Crystal & Symmetry & Case & Functional & Result \\
\hline
monoclinic MgCd$_{4}$ZnSeS$_{5}$ & Pm & - & DFT (LDA) & ρ 4.634 g/cc; mean nearest-neighbor separation 2.424 Å; a 6.981 Å; unit-cell edge length b 4.025 Å; c-axis length 9.930 Å; conventional-cell β 90.09 ° \\
orthorhombic TiSi$_{2}$O$_{6}$ & C222 & neutral point defect v$_{\mathrm{O}}$ (next to 2 Si), pure-element reservoirs, 36-atom supercell & SevenNet-0 (machine-learned potential) & formation energy 5.71 eV \\
InAlSSe & - & ultrathin sheet & PBE0@PBE & calculated bandgap 3.45 eV \\
Zn7CdS4Se3Te & Pm & - & DFT-PBE & calculated bandgap 0.59 eV \\
YRu3Al2 & P6/mmm & Bi substituting for Al, 1 in 12 & DFT-PBEsol & a 5.449 Å; c-axis length 3.942 Å; mean dopant–neighbour distance over the 6 closest atoms 2.625 Å; change in average atomic volume 1.984 % \\
CuIn2PS2 & I-4m2 & (100) surface, 4.0 Å film & DFT-PBEsol & calculated bandgap 0.83 eV \\
HfSnN$_{2}$Cl$_{2}$ & - & ultrathin sheet & PET-OMat-S (machine-learned potential) & formation energy -1.10 eV/atom \\
trigonal Ga$_{2}$NAs & P3m1 & (11$\bar{2}$0) surface plane, 5.4 Å slab & DFT-PBE & mean nearest-neighbor separation 2.058 Å; slab thickness d between the centres of the outermost atoms 4.579 Å; shortest interatomic distance 1.883 Å \\